When the complex of two manganese atoms replacing two ruthenium atoms in Ru (space group P6_3/mmc) (supercell of 96 sites, antiferromagnetically aligned pair, relaxed distance 4.69 Å, unrelaxed 4.69 Å, 2 shared host neighbours) is calculated with r²SCAN (remark: the functionals find different magnetic states; this functional magnetizes the host in some of these cells, perhaps spuriously), the magnetic moment of Mn (the lower of its 2 distinct values) is 3.21 μB and the magnetic moment of Mn (the higher of its 2 distinct values) is 3.23 μB.